Relaxed structures from a DFT study of these cases:
- a regular As-As bond with added NH near the interface of Al2O3 on As-terminated GaAs(001)
- a regular As-As bond near the interface of Al2O3 on As-terminated GaAs(001)

They can include metastable forms and reference structures, such as a clean host or a free molecule. Learned potentials proposed many of the starting structures, and made any amorphous part.

A periodic cell (Al56As56Ga48H5NO78, charge +1, net moment 1 μB), relaxed in r2SCAN:
244
Lattice="11.3358 0 0 0 11.3358 0 -0.0883 -0.3394 31.3893" pbc="T T T"
As 10.127 4.025 0.195
As 3.588 3.553 0.282
As 1.21 6.651 0.272
As 7.502 7.354 0.337
As 0.851 0.42 0.38
H 11.232 5.176 0.362
As 10.305 10.043 0.571
As 4.816 10.177 0.742
As 6.522 0.602 0.922
Ga 8.483 5.433 1.565
Ga 11.273 2.503 1.722
Ga 2.703 5.327 1.698
Ga 5.326 2.693 1.755
Ga 0.04 8.098 1.819
Ga 5.858 8.226 1.9
Ga 2.731 11.053 1.906
Ga 8.54 10.957 2.074
As 7.027 3.99 3.013
As 4.213 6.789 3.065
As 1.343 3.915 3.2
As 9.847 6.755 3.182
As 4.099 1.199 3.306
As 9.883 1.211 3.274
As 1.416 9.528 3.269
As 7.119 9.58 3.464
Ga 5.626 5.391 4.512
Ga 8.392 2.628 4.596
Ga 11.263 5.337 4.6
Ga 2.851 8.124 4.636
Ga 11.312 11.036 4.627
Ga 2.72 2.599 4.721
Ga 5.59 11.083 4.678
Ga 8.532 8.122 4.756
As 7.03 1.175 6.031
As 4.219 4.019 6.016
As 9.831 3.976 6.038
As 1.381 6.743 6.013
As 7.008 6.741 6.048
As 4.197 9.61 6.042
As 1.33 1.128 6.072
As 9.917 9.633 6.067
Ga 5.605 2.586 7.438
Ga -0.001 8.197 7.439
Ga 2.77 11.04 7.445
Ga 8.452 11.061 7.449
Ga 11.237 2.544 7.475
Ga 2.794 5.386 7.478
Ga 8.431 5.363 7.474
Ga 5.622 8.206 7.463
As 4.181 1.151 8.814
As 9.869 6.809 8.82
As 9.835 1.133 8.897
As 1.348 3.966 8.864
As 7.016 3.963 8.873
As 4.198 6.817 8.893
As 1.382 9.618 8.853
As 7.033 9.641 8.859
Ga 5.583 11.083 10.239
Ga 2.777 2.545 10.268
Ga 8.398 2.552 10.31
Ga 5.63 5.393 10.291
Ga 11.264 5.412 10.264
Ga 8.467 8.204 10.26
Ga 2.79 8.254 10.307
Ga 11.281 11.013 10.256
As 1.367 1.091 11.646
As 6.955 1.136 11.696
As 4.214 3.964 11.67
As 9.801 4.033 11.664
As 1.349 6.833 11.677
As 7.051 6.812 11.696
As 9.877 9.599 11.677
As 4.201 9.696 11.699
Ga 11.22 2.529 12.931
Ga 2.82 5.434 13.03
Ga 8.377 10.983 13.013
Ga 5.66 8.286 13.07
Ga 5.576 2.57 13.173
Ga 8.414 5.409 13.198
Ga 11.285 8.213 13.157
Ga 2.783 11.091 13.16
As 9.729 1.174 14.28
As 1.357 3.924 14.259
As 4.231 6.883 14.437
As 7.061 9.621 14.542
As 4.164 1.179 14.645
As 6.971 3.991 14.634
As 9.87 6.815 14.63
As 1.37 9.653 14.57
Ga 11.122 11.152 15.684
Ga -0.044 5.173 15.77
Ga 8.417 2.445 15.933
Ga 2.796 2.837 15.897
Ga 5.486 5.452 15.999
Ga 2.915 8.307 15.97
Ga 5.676 11.076 15.985
Ga 8.516 8.296 16.11
As 0.884 1.593 17.033
As 1.892 6.207 16.969
As 10.206 3.542 17.229
As 9.528 10.218 17.191
As 4.628 9.345 17.28
As 3.688 4.518 17.436
As 7.021 1.13 17.512
As 7.164 6.629 17.505
H 5.903 2.205 17.608
H 0.728 11.01 18.173
N 1.216 0.533 18.426
H 1.346 6.402 18.366
Al 8.793 5.117 18.586
Al 10.042 9.808 19.462
Al 4.288 10.16 19.489
O 9.804 6.027 19.685
Al 6.416 7.38 19.731
O 10.928 8.28 19.932
O 5.343 0.238 20.087
O 8.286 4.202 20.091
O 8.383 10.064 20.125
O 2.605 10.222 20.124
Al 1.459 0.56 20.304
O 2.754 1.978 20.253
O 2.277 7.431 20.255
O 5.155 8.708 20.257
Al 7.255 0.055 20.367
O 5.508 3.196 20.409
O 5.159 6.199 20.433
Al 1.231 9.021 20.412
O 0.037 10.585 20.516
O 8.273 1.515 20.596
Al 4.459 1.741 20.563
O 0.396 4.58 20.623
O 0.257 1.956 20.688
Al 7.275 2.996 20.794
O 2.876 4.641 20.826
Al 1.584 5.862 20.803
Al 3.981 7.492 20.757
O 7.798 7.658 20.789
Al 9.939 4.685 20.944
Al 9.636 7.359 20.902
Al 1.573 3.22 20.965
Al 4.626 4.645 21.125
Al 9.996 1.606 21.333
Al 7.892 9.152 21.867
O 9.702 3.225 22.099
O 9.635 8.845 22.142
O 1.795 0.57 22.247
O 9.762 5.998 22.164
O 1.099 8.988 22.188
O 7.215 10.839 22.157
O 4.422 1.632 22.337
Al 10.968 10.078 22.376
O 10.133 0.349 22.544
O 1.332 6.313 22.52
O 3.787 7.613 22.495
O 7.021 2.862 22.58
O 4.871 4.47 22.847
O 1.516 3.396 22.902
Al 3.408 0.327 22.998
Al 2.094 7.848 23.044
O 4.13 10.168 23.003
O 6.71 8.444 23.17
Al 4.968 8.744 23.254
Al 5.455 2.563 23.432
Al 8.565 3.011 23.43
Al 1.357 1.735 23.536
Al 1.332 5.003 23.703
Al 7.523 0.169 23.776
Al 9.55 5.886 23.882
O 11.225 10.278 24.195
O 8.636 1.505 24.26
O 6.018 0.89 24.369
O 8.502 4.468 24.37
Al 10.058 0.358 24.513
O 2.746 1.074 24.487
O 8.778 7.336 24.47
O -0.02 1.757 24.588
Al 4.62 5.013 24.574
O 11.111 5.316 24.642
O 2.781 5.561 24.587
O 8.67 10.365 24.585
O 2.079 8.423 24.703
Al 6.758 7.618 24.826
O 4.983 3.281 24.949
O 4.963 8.202 24.947
O 6.294 5.887 25.022
Al 9.14 8.837 25.344
Al 0.799 9.473 25.406
Al 7.507 4.848 25.826
Al 3.523 8.948 25.802
Al 5.614 0.322 25.997
O 4.251 10.552 25.981
Al 2.855 0.497 26.174
Al 0.002 1.949 26.349
O 7.596 8.46 26.278
O 10.744 8.704 26.303
Al 2.754 6.002 26.367
O 1.897 10.321 26.42
O 10.318 0.497 26.515
O 4.161 4.996 26.494
Al 10.833 5.096 26.454
O 8.993 5.56 26.62
Al 4.745 3.346 26.718
O 4.468 1.483 26.84
O 1.71 1.832 26.831
O 6.995 0.02 26.93
O 1.147 5.59 26.947
O 10.647 3.434 26.961
O 6.577 3.799 26.972
O 3.196 7.643 26.98
Al 7.731 8.36 28.003
Al 11.129 8.663 28.109
Al 10.335 0.301 28.279
O 3.772 3.117 28.434
Al 8.839 5.599 28.393
O 7.446 6.694 28.529
Al 6.948 0.093 28.642
Al 1.745 2.334 28.568
O 9.422 8.58 28.636
Al 4.455 1.362 28.738
Al 6.833 3.53 28.732
O 10.56 5.479 28.655
O 1.048 7.589 28.681
O 0.193 10.321 28.685
O 11.187 1.758 28.78
Al 2.968 7.679 28.769
Al 10.568 3.517 28.946
O 8.527 3.943 28.914
Al 1.061 5.712 28.863
O 5.148 -0.273 28.997
O 6.253 1.895 29.004
O 8.807 0.008 29.132
O 2.671 0.867 29.089
O 1.076 3.876 29.119
O 2.916 5.866 29.08
O 7.124 9.506 29.229
O 4.849 7.763 29.312
O 5.688 4.821 29.415
O 2.941 9.403 29.384
Al 3.919 4.462 29.628
Al 1.755 10.724 29.553
Al 4.751 9.522 29.744
Al 6.109 6.54 29.758
Al 8.812 9.712 29.957
H 6.803 0.423 30.853

A periodic cell (Al56As56Ga48H5NO78, charge +2), relaxed in r2SCAN:
244
Lattice="11.3358 0 0 0 11.3358 0 -0.0883 -0.3394 31.3893" pbc="T T T"
As 10.124 4.029 0.226
As 3.587 3.552 0.284
As 1.119 6.555 0.309
As 7.496 7.341 0.348
As 0.844 0.406 0.388
H 11.281 5.273 0.432
As 10.295 10.031 0.579
As 4.81 10.161 0.739
As 6.512 0.587 0.936
Ga 8.46 5.421 1.57
Ga 11.259 2.475 1.724
Ga 2.688 5.289 1.718
Ga 5.312 2.673 1.755
Ga 0 8.077 1.828
Ga 5.842 8.207 1.894
Ga 2.723 11.03 1.902
Ga 8.525 10.935 2.083
As 7.014 3.963 3.018
As 4.191 6.773 3.07
As 1.322 3.882 3.22
As 9.818 6.731 3.202
As 4.083 1.176 3.306
As 9.868 1.187 3.289
As 1.406 9.498 3.264
As 7.096 9.555 3.47
Ga 5.605 5.361 4.507
Ga 8.371 2.604 4.6
Ga 11.237 5.308 4.605
Ga 2.826 8.093 4.64
Ga 11.298 10.998 4.624
Ga 2.701 2.558 4.726
Ga 5.565 11.059 4.675
Ga 8.5 8.096 4.763
As 7.008 1.145 6.029
As 9.807 3.947 6.047
As 4.201 3.983 6.011
As 1.356 6.71 6.014
As 4.17 9.587 6.043
As 1.32 1.081 6.077
As 6.981 6.708 6.051
As 9.895 9.6 6.066
Ga 5.584 2.553 7.434
Ga 5.594 8.179 7.449
Ga 11.305 8.157 7.434
Ga 8.427 11.027 7.435
Ga 11.213 2.496 7.455
Ga 2.769 5.345 7.463
Ga 8.402 5.333 7.481
Ga 2.752 11.004 7.466
As 4.186 1.111 8.833
As 1.33 3.908 8.841
As 9.846 6.773 8.833
As 7.012 9.605 8.847
As 9.812 1.094 8.881
As 6.986 3.927 8.877
As 4.169 6.783 8.866
As 1.337 9.58 8.855
Ga 11.235 5.33 10.24
Ga 2.758 2.507 10.255
Ga 8.384 2.509 10.29
Ga 5.594 5.375 10.271
Ga 2.751 8.202 10.274
Ga 8.434 8.18 10.255
Ga 5.599 11.044 10.257
Ga 11.226 10.967 10.257
As 1.333 1.049 11.617
As 1.317 6.756 11.634
As 7.008 1.086 11.725
As 4.173 3.956 11.653
As 9.771 3.971 11.665
As 7.029 6.772 11.68
As 4.164 9.642 11.655
As 9.808 9.581 11.704
Ga 11.183 2.45 12.923
Ga 2.764 5.4 13.045
Ga 5.622 8.25 13.014
Ga 5.612 2.584 13.077
Ga 11.194 8.096 13.07
Ga 2.715 11.005 13.096
Ga 8.377 5.357 13.19
Ga 8.419 10.995 13.173
As 1.217 3.917 14.271
As 4.268 6.819 14.429
As 1.324 9.466 14.432
As 9.88 1.13 14.474
As 4.158 1.166 14.46
As 6.975 3.916 14.629
As 9.822 6.758 14.616
As 6.929 9.587 14.558
Ga 2.966 2.947 15.56
Ga 11.254 10.916 15.792
Ga 5.6 -0.166 15.927
Ga 11.139 5.094 15.889
Ga 2.846 8.164 15.868
Ga 8.48 2.479 16.02
Ga 5.492 5.37 15.995
Ga 8.382 8.212 16.046
As 1.856 6.11 16.939
As 9.394 10.106 17.088
As 3.77 10.062 17.196
As 10.105 3.579 17.441
As 3.628 4.388 17.37
As 7.042 1.059 17.471
As 7.034 6.665 17.509
As 1.559 -0.127 17.696
H 5.97 2.162 17.686
H 0.75 8.914 17.68
H 1.442 6.392 18.359
N 0.875 9.614 18.409
Al 8.703 5.182 18.59
Al 10.236 9.822 19.34
Al 4.327 10.246 19.579
O 9.736 6.086 19.677
Al 6.426 7.379 19.756
O 5.427 0.275 20.085
O 8.205 4.296 20.128
O 10.872 8.29 20.053
O 5.13 8.706 20.062
O 8.548 10.131 20.112
O 2.299 7.45 20.197
Al 1.248 9.085 20.222
O 2.777 1.973 20.263
O 2.731 10.394 20.326
Al 7.373 0.067 20.355
O 5.506 3.219 20.416
O 5.169 6.22 20.445
Al 1.538 0.552 20.519
O 8.302 1.574 20.544
O 0.056 10.711 20.544
Al 4.491 1.751 20.588
O 0.315 1.963 20.632
O 0.392 4.63 20.605
Al 3.981 7.518 20.711
Al 7.277 3.027 20.809
O 2.88 4.673 20.791
Al 1.581 5.913 20.792
O 7.773 7.737 20.808
Al 1.579 3.265 20.932
Al 9.918 4.732 20.91
Al 9.609 7.405 20.934
Al 4.627 4.666 21.141
Al 10.04 1.613 21.289
Al 7.931 9.2 21.907
O 9.724 3.24 22.051
O 1.131 9.057 22.078
O 7.256 10.879 22.142
O 9.753 6.019 22.16
O 9.632 8.856 22.242
O 1.816 0.636 22.346
Al 10.976 10.094 22.337
O 4.45 1.647 22.355
O 3.811 7.695 22.441
O 10.14 0.391 22.544
O 1.367 6.375 22.506
O 7.045 2.865 22.587
O 1.533 3.453 22.887
O 4.88 4.49 22.856
Al 2.103 7.947 22.971
Al 3.441 0.363 23.058
O 4.164 10.208 23.09
O 6.722 8.49 23.193
Al 4.98 8.765 23.289
Al 8.609 3.029 23.408
Al 5.489 2.571 23.453
Al 1.411 1.826 23.601
Al 1.355 5.064 23.683
Al 7.556 0.205 23.776
Al 9.558 5.91 23.875
O 11.256 10.312 24.169
O 8.665 1.539 24.269
O 6.046 0.908 24.381
O 8.531 4.479 24.365
Al 10.092 0.388 24.486
O 2.803 1.149 24.537
O 8.771 7.34 24.489
O 0.007 1.803 24.606
Al 4.64 5.031 24.584
O 11.13 5.351 24.627
O 2.804 5.572 24.587
O 8.692 10.398 24.587
O 2.097 8.459 24.659
Al 6.778 7.629 24.838
O 5.019 3.304 24.962
O 6.314 5.896 25.031
O 4.966 8.191 24.963
Al 9.153 8.862 25.327
Al 0.816 9.496 25.378
Al 7.532 4.852 25.822
Al 3.525 8.972 25.794
Al 5.641 0.337 26.01
O 4.278 10.565 26.013
Al 2.882 0.513 26.203
O 7.61 8.491 26.28
O 10.765 8.726 26.286
Al 0.021 1.965 26.366
Al 10.852 5.108 26.425
Al 2.762 6.017 26.353
O 1.921 10.328 26.405
O 10.342 0.516 26.523
O 4.167 5.01 26.511
O 9.02 5.564 26.627
Al 4.768 3.365 26.728
O 7.02 0.044 26.947
O 4.498 1.502 26.861
O 1.726 1.838 26.858
O 1.155 5.609 26.95
O 10.674 3.458 26.972
O 6.601 3.817 26.987
O 3.184 7.66 26.971
Al 7.75 8.377 27.999
Al 11.149 8.684 28.091
Al 10.352 0.324 28.283
Al 8.862 5.611 28.397
O 3.779 3.129 28.453
O 7.471 6.71 28.534
Al 1.77 2.353 28.587
O 9.444 8.6 28.628
Al 6.969 0.116 28.655
Al 6.855 3.545 28.742
O 10.574 5.493 28.697
O 1.057 7.607 28.695
O 0.21 10.339 28.685
Al 4.476 1.378 28.752
O 11.197 1.781 28.802
Al 2.978 7.696 28.757
Al 10.59 3.542 28.936
O 8.551 3.955 28.934
Al 1.07 5.73 28.856
O 5.171 -0.255 29.016
O 6.272 1.913 29.029
O 8.827 0.03 29.147
O 2.689 0.878 29.109
O 1.095 3.896 29.132
O 2.921 5.893 29.115
O 7.146 9.516 29.238
O 4.867 7.778 29.295
O 5.699 4.834 29.422
O 2.956 9.414 29.386
Al 1.769 10.734 29.549
Al 3.928 4.482 29.635
Al 6.122 6.553 29.744
Al 4.77 9.532 29.734
Al 8.837 9.73 29.943
H 6.801 0.414 30.871

A periodic cell (Al56As56Ga48H5NO78), relaxed in r2SCAN:
244
Lattice="11.3358 0 0 0 11.3358 0 -0.0883 -0.3394 31.3893" pbc="T T T"
As 9.623 3.464 0.046
As 3.634 3.529 0.264
As 1.115 6.529 0.272
As 7.53 7.293 0.325
As 0.866 0.396 0.383
H 0.045 5.471 0.491
As 10.317 10.017 0.556
As 4.843 10.144 0.741
As 6.549 0.58 0.929
Ga 8.559 5.263 1.404
Ga 11.145 2.506 1.629
Ga 2.686 5.258 1.696
Ga 5.36 2.666 1.766
Ga 0.02 8.053 1.819
Ga 5.878 8.161 1.878
Ga 2.738 11.004 1.894
Ga 8.557 10.924 2.083
As 7.053 3.956 3.015
As 4.214 6.724 3.053
As 9.819 6.662 3.128
As 1.296 3.835 3.158
As 4.101 1.15 3.294
As 9.913 1.148 3.298
As 1.419 9.471 3.259
As 7.121 9.52 3.454
Ga 5.622 5.309 4.504
Ga 8.384 2.55 4.586
Ga 11.245 5.274 4.567
Ga 2.842 8.048 4.623
Ga 11.306 10.955 4.639
Ga 2.68 2.523 4.692
Ga 8.52 8.022 4.723
Ga 5.579 11.014 4.67
As 7.021 1.095 6.035
As 4.194 3.931 6.004
As 9.825 3.903 6.038
As 1.367 6.66 6.008
As 4.187 9.532 6.044
As 1.334 1.037 6.088
As 6.996 6.662 6.053
As 9.905 9.528 6.061
Ga 5.583 2.496 7.434
Ga -0.015 8.102 7.441
Ga 8.442 10.964 7.438
Ga 11.224 2.457 7.466
Ga 2.774 5.29 7.468
Ga 8.415 5.277 7.482
Ga 5.609 8.123 7.463
Ga 2.762 10.941 7.472
As 4.185 1.049 8.843
As 9.862 6.716 8.844
As 9.828 1.034 8.895
As 1.336 3.864 8.873
As 6.995 3.866 8.887
As 4.179 6.719 8.889
As 1.357 9.512 8.885
As 7.029 9.546 8.869
Ga 2.756 2.43 10.279
Ga 8.393 2.446 10.311
Ga 5.598 5.298 10.299
Ga 11.245 5.296 10.277
Ga 2.762 8.117 10.324
Ga 8.457 8.116 10.28
Ga 11.251 10.915 10.285
Ga 5.599 10.982 10.27
As 1.341 0.988 11.678
As 6.986 1.032 11.739
As 4.178 3.86 11.684
As 9.787 3.918 11.688
As 1.329 6.684 11.724
As 7.05 6.698 11.705
As 9.835 9.519 11.738
As 4.184 9.571 11.691
Ga 11.202 2.431 12.983
Ga 2.734 5.22 13.112
Ga 5.649 8.173 13.05
Ga 5.59 2.493 13.153
Ga 8.399 5.291 13.228
Ga 11.231 8.07 13.156
Ga 8.387 10.923 13.157
Ga 2.773 10.953 13.155
As 9.776 1.121 14.438
As 1.297 3.724 14.434
As 4.289 6.665 14.396
As 1.338 9.499 14.542
As 4.155 1.107 14.562
As 6.984 9.493 14.601
As 6.972 3.856 14.675
As 9.853 6.686 14.664
Ga 2.872 7.961 15.819
Ga 11.187 11.099 15.843
Ga 11.164 4.993 15.902
Ga 5.601 11.049 15.935
Ga 2.674 2.43 16.043
Ga 5.44 5.247 16.036
Ga 8.443 2.422 16.079
Ga 8.473 8.171 16.112
H 1.65 9.876 16.792
As 1.874 5.984 16.997
As 9.473 10.091 17.148
As 3.931 9.74 17.269
As 3.65 4.279 17.444
As 1.394 0.796 17.513
As 6.999 0.979 17.542
As 10.058 3.56 17.497
As 7.002 6.671 17.522
N 2.153 10.358 17.535
H 5.89 2.059 17.723
H 1.46 6.359 18.406
Al 8.699 5.232 18.595
Al 10.092 9.866 19.397
Al 4.35 10.248 19.622
O 9.768 6.141 19.668
Al 6.46 7.4 19.772
O 10.976 8.363 19.943
O 5.372 0.322 20.12
O 8.476 10.169 20.138
O 8.202 4.384 20.173
O 2.314 7.546 20.219
O 5.185 8.752 20.187
O 2.68 10.423 20.224
Al 7.324 0.153 20.299
O 2.764 2.052 20.262
Al 1.283 9.154 20.335
Al 1.501 0.649 20.388
O 5.508 3.27 20.427
O 0.118 10.697 20.381
O 5.186 6.259 20.468
O 8.29 1.641 20.558
Al 4.473 1.819 20.582
O 0.287 2.033 20.634
O 0.393 4.688 20.612
Al 4.007 7.551 20.744
Al 7.273 3.1 20.825
O 2.877 4.744 20.814
Al 1.583 5.976 20.771
O 7.826 7.769 20.802
Al 1.569 3.328 20.946
Al 9.921 4.794 20.916
Al 9.668 7.456 20.904
Al 4.625 4.712 21.145
Al 10.016 1.704 21.29
Al 7.939 9.263 21.87
O 9.718 3.311 22.071
O 9.679 8.931 22.148
O 1.141 9.115 22.128
O 7.254 10.943 22.125
O 9.79 6.091 22.162
O 1.789 0.667 22.275
O 4.422 1.715 22.351
Al 11.003 10.163 22.364
O 10.182 0.432 22.485
O 1.355 6.423 22.498
O 3.808 7.719 22.471
O 7.035 2.927 22.601
O 1.519 3.491 22.886
O 4.876 4.545 22.86
O 4.173 10.261 22.95
Al 3.414 0.403 23.008
Al 2.11 7.965 23.006
O 6.73 8.548 23.168
Al 4.987 8.834 23.262
Al 8.597 3.091 23.423
Al 5.473 2.618 23.454
Al 1.379 1.843 23.564
Al 1.342 5.108 23.689
Al 7.549 0.248 23.757
Al 9.569 5.965 23.884
O 8.674 1.573 24.229
O 11.261 10.37 24.175
O 6.047 0.96 24.37
O 8.524 4.542 24.368
Al 10.09 0.435 24.516
O 2.766 1.15 24.493
O 8.783 7.414 24.455
O -0.005 1.842 24.599
Al 4.628 5.078 24.591
O 11.131 5.403 24.639
O 2.788 5.634 24.587
O 8.7 10.437 24.557
O 2.093 8.519 24.668
Al 6.774 7.686 24.819
O 4.97 8.267 24.938
O 4.97 3.338 24.953
O 6.313 5.954 25.024
Al 9.148 8.91 25.339
Al 0.813 9.554 25.398
Al 7.531 4.917 25.84
Al 3.523 9.018 25.802
O 4.273 10.615 25.947
Al 5.636 0.384 25.999
Al 2.879 0.569 26.183
O 7.603 8.54 26.263
O 10.76 8.775 26.281
Al 0.011 2.016 26.379
Al 2.754 6.05 26.376
O 1.933 10.377 26.411
O 10.339 0.541 26.492
O 4.173 5.059 26.49
Al 10.848 5.142 26.467
O 9.022 5.649 26.614
Al 4.753 3.405 26.728
O 4.485 1.533 26.84
O 1.734 1.9 26.817
O 7.013 0.072 26.931
O 10.64 3.493 26.956
O 6.583 3.851 26.959
O 1.157 5.634 26.964
O 3.191 7.7 26.962
Al 7.733 8.418 27.99
Al 11.141 8.704 28.1
Al 10.355 0.342 28.262
O 3.777 3.169 28.424
Al 8.86 5.677 28.394
O 7.442 6.753 28.494
Al 6.964 0.153 28.647
Al 1.748 2.382 28.565
O 9.431 8.618 28.611
Al 4.464 1.413 28.748
O 11.226 1.796 28.726
Al 6.839 3.586 28.734
O 10.572 5.531 28.69
O 1.063 7.64 28.68
O 0.21 10.361 28.661
Al 2.982 7.726 28.756
O 8.508 4.039 28.875
Al 1.066 5.758 28.907
O 5.161 -0.225 28.997
O 6.259 1.945 28.991
O 8.829 0.039 29.104
O 2.678 0.906 29.068
Al 10.563 3.558 29.076
O 1.088 3.916 29.149
O 2.932 5.917 29.079
O 7.138 9.554 29.226
O 4.864 7.81 29.283
O 5.681 4.871 29.391
O 2.958 9.447 29.371
Al 3.923 4.504 29.635
Al 1.765 10.762 29.553
Al 6.121 6.582 29.738
Al 4.769 9.563 29.739
Al 8.832 9.755 29.943
H 6.841 0.411 30.863

A periodic cell (Al56As56Ga48H5NO78), relaxed in r2SCAN:
244
Lattice="11.3358 0 0 0 11.3358 0 -0.0883 -0.3394 31.3893" pbc="T T T"
As 9.621 3.488 0.054
As 3.621 3.537 0.28
As 1.109 6.549 0.267
As 7.536 7.329 0.317
As 0.866 0.423 0.376
H 0.044 5.496 0.522
As 10.322 10.045 0.563
As 4.845 10.178 0.741
As 6.555 0.612 0.915
Ga 8.573 5.308 1.401
Ga 11.159 2.548 1.626
Ga 2.699 5.3 1.685
Ga 5.371 2.7 1.757
Ga 0.032 8.097 1.81
Ga 5.89 8.208 1.876
Ga 2.744 11.05 1.888
Ga 8.565 10.97 2.071
As 7.059 4.007 2.999
As 4.223 6.776 3.038
As 1.306 3.89 3.149
As 9.832 6.714 3.122
As 4.111 1.198 3.288
As 9.919 1.197 3.285
As 1.427 9.52 3.252
As 7.134 9.573 3.446
Ga 5.635 5.37 4.486
Ga 8.398 2.611 4.567
Ga 11.263 5.334 4.555
Ga 2.86 8.109 4.609
Ga 11.317 11.014 4.622
Ga 2.696 2.588 4.676
Ga 8.537 8.084 4.711
Ga 5.595 11.073 4.656
As 7.034 1.164 6.016
As 4.205 4.004 5.987
As 9.838 3.969 6.016
As 1.382 6.729 5.992
As 7.006 6.73 6.032
As 4.203 9.599 6.026
As 9.916 9.598 6.048
As 1.338 1.113 6.063
Ga 11.239 2.537 7.449
Ga 5.6 2.575 7.409
Ga 8.435 5.352 7.449
Ga 0.005 8.18 7.42
Ga 5.628 8.197 7.443
Ga 2.779 11.03 7.429
Ga 8.456 11.043 7.42
Ga 2.794 5.375 7.453
As 4.186 1.142 8.806
As 9.873 6.795 8.81
As 1.384 9.607 8.84
As 7.037 9.632 8.848
As 9.838 1.121 8.878
As 1.35 3.957 8.852
As 7.015 3.953 8.853
As 4.199 6.807 8.877
Ga 8.472 8.196 10.244
Ga 11.284 11.005 10.239
Ga 5.59 11.076 10.227
Ga 2.78 2.538 10.253
Ga 8.398 2.541 10.288
Ga 5.633 5.385 10.272
Ga 11.267 5.401 10.252
Ga 2.794 8.244 10.292
As 1.369 1.085 11.637
As 6.959 1.13 11.69
As 4.216 3.959 11.662
As 9.801 4.022 11.654
As 1.351 6.827 11.671
As 7.054 6.805 11.685
As 9.879 9.594 11.669
As 4.204 9.688 11.691
Ga 11.221 2.521 12.923
Ga 2.823 5.43 13.024
Ga 8.382 10.979 13.008
Ga 11.288 8.209 13.148
Ga 5.665 8.281 13.06
Ga 2.785 11.085 13.149
Ga 5.578 2.566 13.163
Ga 8.417 5.403 13.186
As 9.733 1.169 14.282
As 1.357 3.919 14.255
As 4.237 6.88 14.435
As 7.064 9.616 14.54
As 4.166 1.174 14.638
As 6.974 3.988 14.629
As 9.871 6.812 14.624
As 1.372 9.65 14.566
Ga 11.128 11.149 15.69
Ga -0.043 5.171 15.767
Ga 8.418 2.444 15.931
Ga 2.799 2.833 15.892
Ga 5.491 5.448 15.998
Ga 2.92 8.305 15.965
Ga 5.679 11.075 15.983
Ga 8.518 8.292 16.11
As 0.887 1.593 17.04
As 1.896 6.206 16.966
As 10.204 3.546 17.232
As 9.534 10.21 17.198
As 4.624 9.352 17.285
As 3.69 4.515 17.433
As 7.023 1.132 17.511
As 7.167 6.628 17.515
H 5.905 2.207 17.602
H 0.725 11.014 18.186
N 1.213 0.537 18.438
H 1.354 6.407 18.363
Al 8.798 5.119 18.603
Al 10.038 9.81 19.476
Al 4.287 10.165 19.498
O 9.804 6.029 19.707
Al 6.415 7.384 19.741
O 10.924 8.282 19.944
O 5.343 0.245 20.097
O 8.286 4.206 20.107
O 8.378 10.07 20.134
O 2.602 10.222 20.131
Al 1.454 0.565 20.318
O 2.752 1.982 20.264
O 2.272 7.429 20.264
O 5.153 8.711 20.26
Al 7.253 0.06 20.389
O 5.508 3.203 20.422
O 5.155 6.205 20.442
Al 1.227 9.023 20.423
O 0.036 10.588 20.526
O 8.269 1.521 20.608
Al 4.457 1.749 20.576
O 0.395 4.583 20.639
O 0.252 1.961 20.698
Al 7.274 3.003 20.814
O 2.877 4.642 20.84
Al 1.584 5.862 20.825
Al 3.976 7.498 20.766
O 7.797 7.663 20.8
Al 9.635 7.362 20.924
Al 1.57 3.222 20.987
Al 9.938 4.691 20.968
Al 4.626 4.653 21.142
Al 9.994 1.612 21.35
Al 7.889 9.155 21.884
O 9.698 3.229 22.116
O 9.761 6.003 22.189
O 9.634 8.853 22.15
O 1.095 8.988 22.197
O 7.218 10.845 22.172
O 1.791 0.579 22.257
O 4.42 1.643 22.348
Al 10.968 10.086 22.393
O 1.329 6.314 22.538
O 3.78 7.622 22.502
O 10.133 0.354 22.555
O 7.021 2.868 22.597
O 1.512 3.401 22.918
O 4.876 4.487 22.861
Al 3.406 0.334 23.008
O 4.142 10.181 22.979
Al 2.089 7.849 23.06
O 6.703 8.449 23.175
Al 4.962 8.753 23.264
Al 5.455 2.565 23.451
Al 8.564 3.019 23.453
Al 1.354 1.739 23.559
Al 1.326 5.008 23.733
Al 7.527 0.175 23.794
Al 9.553 5.891 23.916
O 11.232 10.29 24.205
O 8.638 1.51 24.273
O 6.021 0.9 24.378
O 8.498 4.475 24.388
Al 10.063 0.366 24.543
O 2.747 1.074 24.494
O 8.775 7.351 24.471
O -0.022 1.765 24.609
Al 4.618 5.022 24.594
O 2.778 5.572 24.603
O 8.676 10.369 24.592
O 11.113 5.324 24.671
O 2.077 8.436 24.71
Al 6.755 7.625 24.836
O 4.957 3.283 24.956
O 6.297 5.895 25.034
O 4.957 8.211 24.953
Al 9.137 8.842 25.359
Al 0.798 9.482 25.422
Al 3.517 8.961 25.816
Al 7.509 4.859 25.854
Al 5.614 0.333 26.01
O 4.256 10.56 25.973
Al 2.859 0.511 26.189
O 7.587 8.478 26.278
O 10.743 8.71 26.31
Al -0.005 1.961 26.383
Al 2.754 6.003 26.392
O 1.911 10.325 26.426
O 10.32 0.491 26.517
O 4.169 5.009 26.5
Al 10.835 5.095 26.506
O 8.999 5.594 26.62
Al 4.74 3.353 26.732
O 4.464 1.487 26.845
O 1.716 1.848 26.827
O 6.998 0.028 26.934
O 10.63 3.436 26.978
O 6.565 3.798 26.972
O 1.156 5.585 26.973
O 3.195 7.651 26.985
Al 7.718 8.377 28.005
Al 11.124 8.66 28.124
Al 10.34 0.297 28.286
O 3.772 3.129 28.432
Al 8.842 5.635 28.396
O 7.428 6.712 28.506
Al 6.95 0.111 28.65
Al 1.728 2.338 28.575
O 9.413 8.578 28.636
Al 4.451 1.372 28.749
Al 6.823 3.546 28.745
O 10.562 5.495 28.66
O 1.055 7.598 28.688
O 0.197 10.317 28.683
O 11.213 1.748 28.756
Al 2.971 7.688 28.774
O 8.494 3.998 28.882
Al 1.06 5.718 28.908
O 5.147 -0.263 28.994
O 6.245 1.904 28.997
O 8.809 -0.005 29.121
O 2.67 0.871 29.081
Al 10.553 3.512 29.075
O 2.922 5.877 29.087
O 1.074 3.877 29.156
O 7.114 9.516 29.233
O 4.849 7.772 29.309
O 5.676 4.837 29.41
O 2.947 9.409 29.39
Al 3.916 4.469 29.636
Al 1.755 10.727 29.563
Al 4.761 9.531 29.747
Al 6.111 6.55 29.754
Al 8.804 9.71 29.968
H 6.837 0.442 30.847
